Simulation summary

crystal	symmetry	case	method	mean atomic volume [Å³/atom]
monoclinic Pd3CoGeSi3	Pm, #6	+2% equibiaxial strain in (001)	LDA	14.1
NbSbBr	P-6m2	+1% biaxial strain in the (0001) plane	rev-vdW-DF2	23.8
normal spinel SnMg2O4	-	2.5 GPa	PET-OMAD-S+D3(BJ) (machine-learned potential)	10.9
InGa2P3	C222	-	PET-OMat-S+D3(BJ) (machine-learned potential)	21.9